DFT results

formula	space group	theory	remark	mixing energy relative to Te and Se in the Pm-3m structure [meV atom⁻¹]
Te3Se5	Pm-3m	DFT-LDA	doubtful: it includes the strain energy of another functional's geometry	2.169